Calculations on a (11-20) slab of Au2SnSb (space group R-3m, no. 166) (6.1 Å slab) with LDA yield a N(E) within ~0.2 eV of EF of 0.524 states/eV per atom.